Calculated properties

Sc2Ni6Si (P-3m1) by r²SCAN → maximum ρλ over the transport axes 21.2 ×10⁻¹⁶ Ω m²
CuPd₉Y₂ (No. 123) by r²SCAN → maximum ρλ over the transport axes 16.6 ×10⁻¹⁶ Ω m², charge-current spin polarization P_j 4 %
Au₂Pt₇Ca₃ (No. 166) by r²SCAN → maximum ρλ over the transport axes 21.8 ×10⁻¹⁶ Ω m²
InAu₈Pd₂ (No. 12) by r²SCAN → maximum ρλ over the transport axes 10.9 ×10⁻¹⁶ Ω m²
AlGaZn₂La₄ (No. 166) by r²SCAN → maximum ρλ over the transport axes 27.5 ×10⁻¹⁶ Ω m²
ThCr2Si2-type Ni₂SmAs₂ by r²SCAN → maximum ρλ over the transport axes 17.4 ×10⁻¹⁶ Ω m²
Pd₅Ba₂B₄ (No. 12) by r²SCAN → maximum ρλ over the transport axes 72.9 ×10⁻¹⁶ Ω m²
Au₂Cu₅Pd₄ (No. 12) by r²SCAN → maximum ρλ over the transport axes 13.4 ×10⁻¹⁶ Ω m²